First-principles data

Zn6HfSc2 in P6/mmm, hexagonal, Sc_Zn⁰, 27-atom cell | vdW-DF3-opt2 | density of states within about 0.4 eV of the Fermi level: 0.630 states/eV per atom
Al4Cu4Mo3 in Cm, monoclinic, Au_Cu (site 4 of 4), 1 in 12 | PBEsol | density of states within about 0.4 eV of the Fermi level: 0.539 states/eV per atom
RhBa4O6 in I4/mmm, tetragonal | r2SCAN+D3(BJ)+SOC | density of states within about 0.4 eV of the Fermi level: 0.353 states/eV per atom
GaZn3Ag4Ba2 in P-4m2, tetragonal, V_Ag⁰ (site 2 of 3), 30-atom cell | HSE06 | density of states within about 0.4 eV of the Fermi level: 0.457 states/eV per atom
CuIn in C2/m | LDA | density of states within about 0.4 eV of the Fermi level: 0.244 states/eV per atom
WTaSi2C4 in Cm, monoclinic | PBEsol | density of states within about 0.4 eV of the Fermi level: 0.311 states/eV per atom
Nb3Si2 in P4/mbm, tetragonal, Ga_Nb (4-fold site), 1 in 18 | AM05 | density of states within about 0.4 eV of the Fermi level: 0.521 states/eV per atom
AlCo2Ge2 in P-3m1, trigonal, V_Al⁰, 30-atom cell | r2SCAN | density of states within about 0.4 eV of the Fermi level: 0.553 states/eV per atom